Simulation summary

free-standing (100) slab of polar orthorhombic (Pca21) HfO$_2$ with 4 cation layers, polar axis c, with 2 H2O taken up on each face per 25 Å² cell by r²SCAN+rVV10 (remark: not checked against measurements) => ⟨d$_M$–O⟩ for surface μ_2-O 2.01 Å, average Bader charge on surface O atoms bonded to 2 cations -1.26 e